Calculated properties

According to r2SCAN, an O atom (neighbours Ga at 1.81 Å (which has 4 O), Ga at 1.81 Å (4 O), In at 2.46 Å (5 O); 2.62 Å from the defect) at interstitial H (charge -1; as H on metal; nearest metals In at 1.9 Å, In at 2.0 Å, Ga at 3.2 Å, Ga at 3.3 Å and Ga at 3.4 Å) in amorphous InGaZnO4 (remark: not checked against measurements; a learned potential made the glass; usually not the lowest form at this charge; includes a lasting rearrangement of the glass; without the cell's charged background, about 0.2 eV higher per unit of positive charge; with the core hole its sign may differ) has an initial-state chemical shift of the O 1s binding energy from its mean in the defect-free film of -0.04 eV and a ΔEB(O 1s, initial state) with respect to the same site in the defect-free cell of -0.37 eV.